Simulation summary

r2SCAN predicts that Rh₄InAs₃ (space group No. 44) has a Rh 4d electron count per atom (filled states) of 8.3, an occupied Rh 4d band centre relative to E_F of -2.95 eV, an In 5s electron count per atom (filled states) of 1.2, an occupied In 5s band centre relative to E_F of -6.02 eV, an In 5p electron count per atom (filled states) of 1.9 and an As 4s electron count per atom (filled states) of 1.6.

r2SCAN+rVV10 gives K₃AuCl₆ (space group No. 14) a K 3p electron count per atom (filled states) of 6.0, a mean energy of the filled potassium 3p states measured from the valence band edge of -11.48 eV, an Au 5d electron count per atom (filled states) of 9.0, a mean energy of the filled gold 5d states measured from the valence band edge of -3.68 eV, a Cl 3p electron count per atom (filled states) of 5.6 and a mean energy of the filled chlorine 3p states measured from the valence band edge of -1.44 eV.

r2SCAN predicts that Sr₃CoON₂ (space group No. 123) has a Co 3d electron count per atom (filled states) of 7.2, a mean energy of the filled cobalt 3d states measured from the valence band edge of -3.07 eV, an O 2p electron count per atom (filled states) of 5.4, a mean energy of the filled oxygen 2p states measured from the valence band edge of -2.72 eV, a N 2p electron count per atom (filled states) of 4.6 and a mean energy of the filled nitrogen 2p states measured from the valence band edge of -1.87 eV.

r2SCAN predicts that Mg6PtAu5 (space group Immm) has a Pt 5d electron count per atom (filled states) of 9.5, an occupied Pt 5d band centre relative to E_F of -3.14 eV, an Au 5d electron count per atom (filled states) of 9.8 and an occupied Au 5d band centre relative to E_F of -5.10 eV.

r2SCAN predicts that RhRuNbO6 (space group P-31c) has a Rh 4d electron count per atom (filled states) of 7.3, an occupied Rh 4d band centre relative to E_F of -3.33 eV, a Ru 4d electron count per atom (filled states) of 5.8, an occupied Ru 4d band centre relative to E_F of -3.69 eV, a Nb 4d electron count per atom (filled states) of 2.6 and an occupied Nb 4d band centre relative to E_F of -5.39 eV.

r2SCAN predicts that HoCr₆Ge₆ (space group No. 38) has a Ho 5d electron count per atom (filled states) of 2.3, an occupied Ho 5d band centre relative to E_F of -3.26 eV, a Cr 3d electron count per atom (filled states) of 5.1, an occupied Cr 3d band centre relative to E_F of -2.38 eV, a Ge 4s electron count per atom (filled states) of 1.4 and an occupied Ge 4s band centre relative to E_F of -9.07 eV.

r2SCAN predicts that TaAgZn₂ (space group No. 123) has a Ta 5d electron count per atom (filled states) of 4.6, an occupied Ta 5d band centre relative to E_F of -2.14 eV, an Ag 4d electron count per atom (filled states) of 9.9, an occupied Ag 4d band centre relative to E_F of -5.26 eV, a Zn 3d electron count per atom (filled states) of 9.9 and an occupied Zn 3d band centre relative to E_F of -7.56 eV.

r2SCAN predicts that LaMnCo₂ (space group No. 166) has a Co 3d electron count per atom (filled states) of 7.8 and an occupied Co 3d band centre relative to E_F of -2.31 eV.

r2SCAN+U predicts that LiLa2CrO6 (space group P-1) has a La 5d electron count per atom (filled states) of 1.1, a mean energy of the filled lanthanum 5d states measured from the valence band edge of -3.19 eV, a La 4f electron count per atom (filled states) of 0.2, a mean energy of the filled lanthanum 4f states measured from the valence band edge of -2.25 eV, a Cr 3d electron count per atom (filled states) of 3.9 and a mean energy of the filled chromium 3d states measured from the valence band edge of -4.84 eV.

r2SCAN gives Ba3Pt4Zn7 (space group C2/m) a Ba 5p electron count per atom (filled states) of 6.0, an occupied Ba 5p band centre relative to E_F of -13.98 eV, a Pt 5d electron count per atom (filled states) of 9.4, an occupied Pt 5d band centre relative to E_F of -3.20 eV, a Zn 3d electron count per atom (filled states) of 10 and an occupied Zn 3d band centre relative to E_F of -7.51 eV.

r2SCAN predicts that Ba₄GaIr₂O₁₀ (space group No. 36) has a Ba 5p electron count per atom (filled states) of 5.9, a mean energy of the filled barium 5p states measured from the valence band edge of -11.79 eV, a Ga 4s electron count per atom (filled states) of 0.5, a mean energy of the filled gallium 4s states measured from the valence band edge of -6.61 eV, a Ga 4p electron count per atom (filled states) of 0.7 and a mean energy of the filled gallium 4p states measured from the valence band edge of -4.49 eV.

r2SCAN gives LaRh3As (space group I4mm) an As 4s electron count per atom (filled states) of 1.5, an occupied As 4s band centre relative to E_F of -12.12 eV, an As 4p electron count per atom (filled states) of 3.3 and an occupied As 4p band centre relative to E_F of -4.63 eV.

r2SCAN+rVV10 predicts that C10H16Ga2 (space group P21/c) has a Ga 4s electron count per atom (filled states) of 0.9, a mean energy of the filled gallium 4s states measured from the valence band edge of -5.02 eV, a Ga 4p electron count per atom (filled states) of 1.3, a C 2p electron count per atom (filled states) of 3.4, a mean energy of the filled carbon 2p states measured from the valence band edge of -3.49 eV and a H 1s electron count per atom (filled states) of 0.8.

r2SCAN predicts that CaYCo4 (space group F-43m) has an Y 4d electron count per atom (filled states) of 2.5, an occupied Y 4d band centre relative to E_F of -2.32 eV, a Co 3d electron count per atom (filled states) of 7.8 and an occupied Co 3d band centre relative to E_F of -2.39 eV.

r2SCAN predicts that YCo₄Ge (space group No. 65) has an Y 4d electron count per atom (filled states) of 2.3, an occupied Y 4d band centre relative to E_F of -2.79 eV, a Co 3d electron count per atom (filled states) of 7.7, an occupied Co 3d band centre relative to E_F of -2.92 eV, a Ge 4s electron count per atom (filled states) of 1.4 and an occupied Ge 4s band centre relative to E_F of -9.65 eV.

r2SCAN predicts that InSbO4 (space group P21/c) has an In 5s electron count per atom (filled states) of 0.5, a mean energy of the filled indium 5s states measured from the valence band edge of -4.73 eV, an In 5p electron count per atom (filled states) of 0.7, a mean energy of the filled indium 5p states measured from the valence band edge of -2.95 eV, a Sb 5s electron count per atom (filled states) of 0.7 and a mean energy of the filled antimony 5s states measured from the valence band edge of -7.93 eV.